r2SCAN+rVV10 run on single Ru adatom on the Cu_0.75Sn_0.25 top layer of Cu(100) (remark: a lower site may have been missed; the added element's arrangement is assumed) finished: shortest adatom–Cu bond length at the saddle point of the hop with the lowest activation energy = 2.31 Å, elevation above the unadsorbed surface's outermost atom at the activated state of the easiest hop = 1.29 Å, atoms-in-molecules (AIM) charge at the saddle point of the minimum-barrier hop = -0.11 e, magnitude of the adatom's Hirshfeld magnetic moment (spin only) at the easiest hop's transition state = 1.98 μB